Calculated properties

According to r²SCAN+rVV10, HgPbSTe (I-4m2) has a calculated bandgap energy of 0.0 eV. At the HSE06 level, HgCd2Se2Te (P3m1) shows a calculated bandgap energy of 0.4 eV. According to HSE06, RbNaZnS2 (C2/c) has a calculated bandgap energy of 3.4 eV. At the r2SCAN level, Pd4Y3As4 (Immm) shows a calculated bandgap energy of 0.0 eV. According to HSE06+D3, PbH3Br (Cmc21) has a calculated bandgap energy of 4.2 eV. At the HSE06 level, ordered Hg0.6Zn0.4S (R3m) (+2% isotropic strain within the (11-20) plane) shows a calculated bandgap energy of 0.9 eV. At the HSE06 level, La4CoBiSb (Amm2) (+3% uniaxial strain along [100], other dimensions held) shows a calculated bandgap energy of 0.0 eV. According to HSE06+D3(BJ), ZrPt3TeSe7 (P3m1) has a calculated bandgap energy of 0.0 eV. According to SCAN, InCd2AgS4 (Cm) has a calculated bandgap energy of 0.5 eV. At the HSE12s level, AlCuRu2 (P4/mmm) shows a calculated bandgap energy of 0.0 eV. At the r2SCAN level, Al2In2N3Sb (R3m) shows a calculated bandgap energy of 0.0 eV. According to HSE06+D3(BJ), C2ZnN2Se2 (P2_1/c) has a calculated bandgap energy of 3.7 eV. According to PBEsol0, Sn2PbBaO6 (Amm2) has a calculated bandgap energy of 3.1 eV. According to r2SCAN, ordered Ba0.75Ca0.25S (I4/mmm) has a calculated bandgap energy of 2.6 eV. At the r²SCAN0+SOC level, HgMgCd4Se4Te2 (Pmm2) shows a calculated bandgap energy of 1.8 eV. At the r2SCAN level, Li6PO5I (F-43m) (+2% isotropic strain within the (001) plane) shows a calculated bandgap energy of 6.0 eV.